Simulation summary

## gas-phase dissociative ionization e⁻ + ScCl2(NHtBu) → ScCl2⁺ + NHtBu + 2 e⁻
PBE0-D3(BJ)//ωB97X-D3(BJ) results
remark: not checked against measurements
0 K thermochemical threshold energy: 11.18 eV

## gas-phase dissociative electron attachment e⁻ + Fe(chd)(CO)3 → Fe(chd)(CO)2⁻ + CO, chd: 1,3-cyclohexadiene
r2SCAN-D4//ωB97X-D3(BJ) results
remark: not checked against measurements; the double hybrid and the other functionals disagree
0 K thermochemical threshold energy: 0.41 eV